{"compound": "ZrPdAl5 intermetallic", "space_group": "#123", "system": "nickel substituting for palladium, substituted fraction x = 1/4", "method": "r2SCAN", "substitution energy [eV]": 0.30}
{"compound": "ScRhGaAl4 intermetallic", "space_group": "#123", "system": "cadmium substituting for aluminum, substituted fraction x = 1/16", "method": "r2SCAN", "substitution energy [eV]": 0.82}
{"compound": "TaNbCAs", "space_group": "#187", "system": "silicon substituting for arsenic (next to 6 Nb), substituted fraction x = 1/8", "method": "HSE06", "substitution energy [eV]": 0.51}
{"compound": "CaSnO3", "space_group": "Pnma", "system": "Se substituting for O (next to 2 Ca and 2 Sn), 1 in 24", "method": "MACE-MPA-0 (machine-learned potential)", "substitution energy [eV]": 4.75}
{"compound": "GaAs (gallium arsenide)", "system": "rhenium substituting for gallium, substituted fraction x = 1/16", "method": "MACE-MPA-0 (machine-learned potential)", "substitution energy [eV]": 2.73}
{"compound": "Ti2ZnN MAX phase", "system": "tungsten substituting for titanium, substituted fraction x = 1/16", "method": "PET-OMAD-S (machine-learned potential)", "substitution energy [eV]": 2.04}
{"compound": "cesium bismuth oxide CsBiO2", "space_group": "#15", "system": "antimony substituting for bismuth, substituted fraction x = 1/8", "method": "r2SCAN", "substitution energy [eV]": -0.69}
{"compound": "V6RhSi", "space_group": "Pm-3", "system": "As substituting for Si, 1 in 4", "method": "SevenNet-0 (machine-learned potential)", "substitution energy [eV]": -0.06}